Computed values

crystal  space group  case  functional  remark  result
Cs3I5Rb2  -  thin film exposing the (100) face, around 8 Å thick, {211} surface in the parent cubic setting, substitutional Tl on the outermost Cs sites  sX-LDA  -  VBM depth below vacuum 5.93 eV
Rh3W  P6_3/mmc  Ni_W center, 1 out of 6  r²SCAN+rVV10  -  mean density of states in a window of roughly ±0.4 eV centred on EF 0.788 states/eV per atom; DOS spin polarization near EF -1.75 %; net spin magnetic moment per cell 2.086 Bohr magnetons; maximum spin magnetic moment on a single atom 1.089 Bohr magnetons
IrRhZnGa  F-43m  -  HSE  -  mean density of states in a window of roughly ±0.2 eV centred on EF 0.201 states/eV per atom; average vF 11.10 10⁵ m/s
NiSc6Zn5  Cmmm  neutral Zn_Sc center (next to 1 Ni, 6 Sc and 7 Zn), 36 atoms per supercell, pure elements as reference  HSE  doubtful: it includes the strain energy of another functional's geometry  energy of formation 0.71 eV
BiSb3Te3  C2/m  S_Te center (next to 3 Sb), 1 out of 18  MN15  doubtful  computed largest eigenvalue gap in the neighborhood of the Fermi level 0.818 eV; computed HOMO-LUMO energy gap ΔEHL 0.818 eV
Mg2NbPd3  P4/mmm  (110) surface, 4.1 Å film  r²SCAN+D3(BJ)-ATM  -  mean density of states in a window of roughly ±0.2 eV centred on EF 0.780 states/eV per atom
V4Al5  I4/mmm  -  r²SCAN  -  V/N 14.2 Å³/atom
CsGdMnSe3  Cmcm  I_Se center (next to 2 Mn), 1 out of 18  r²SCAN  not the ground state  net spin magnetic moment per cell 71 Bohr magnetons; maximum spin magnetic moment on a single atom 7.048 Bohr magnetons
BaCrO4  I4_1/amd  (100) slab, film thickness 11.7 Å  GGA-PBEsol  -  conduction band minimum below the vacuum level 4.45 eV
SSeSn  P6_3mc  -  r²SCAN+D3(BJ)  -  a 3.745 angstrom; unit cell dimension c 12.13 angstrom
AgCsKSb  P2_1/m  neutral Sb_i center, 32 atoms per supercell  HSE  -  computed largest eigenvalue gap in the neighborhood of the Fermi level 0.620 eV; net spin magnetic moment per cell 1 Bohr magnetons; maximum spin magnetic moment on a single atom 0.222 Bohr magnetons
hexagonal BN  -  2D sheet, 2-layer slab  DFT-LDA  -  VBM depth below vacuum 6.12 eV